Simulation summary

LAK gives GePb3C3Sn (Pmm2) a computed band gap of 0.0 eV.

HSE06@PBE gives Sn3GeO8 (P2) (-1% strain applied along the [010] axis) a computed smallest direct gap of 3.067 eV.

GGA-PBE predicts that NbPF (Cmmm) (-3.6% strain applied along the [010] axis) has a density of states within about 0.2 eV of the Fermi level of 0.499 states/eV per atom.

LDA gives Li8NbO6 (R-3) (remark: doubtful: it includes the strain energy of another functional's geometry) a formation energy of -2.2 eV per atom.

PET-MAD-S 1.6 (machine-learned potential) gives Sn2Ni2Cu3Ag (Amm2) (ε_biax = +3% in the (010) plane) an energy relative to the unstrained cell of 11.73 meV/atom and a mean in-plane stress, positive in tension of 4.472 GPa.

GGA-PBEsol gives GeSi2N4 (Pm) (pressure: 15 GPa) a volume of 11 Å³ per atom.

GGA-PBEsol predicts that KLaHf2O6 (Pmm2) (remark: doubtful) has a hole mass (harmonic mean over directions) of 1.841 m_e.

GGA-PBEsol predicts that MoV2NbS6 (R3) (+1.5% biaxial strain in (0001), no Poisson relaxation) has a magnetic moment of 0.1 μB per atom.

LDA predicts that Sc3Ti2N3O4 (I-4m2) has a volume of 11 Å³ per atom.

GGA-PBE gives Li6NBr3 (I4/m) (initial space group I4/m) a lattice constant a of 6.354 Å, a lattice constant c of 8.919 Å, a density of 2.724 g/cm³, a mean distance to the nearest neighbour of 2.148 Å and a shortest distance from Li to another atom of 1.904 Å.

GGA-PBEsol gives AlSc2N3 (P-3m1) (uniaxial ε_[11-20] = +2%, ε⊥ = 0) (remark: doubtful: the gap is so narrow that the bands may be inverted) an electron effective mass of 0.30 electron masses.

r²SCAN gives AlFeO3 (R-3) a largest spin moment on one atom of 4.130 μB.